First-principles data

According to DFT (r2SCAN), B on Si's site next to Mg on Si's site in beta-Si3N4 (space group P63/m) (remark: the host may rearrange around B_Si–Mg_Si(+1)) has a transition level above valence band (+1/0) of -0.29 eV.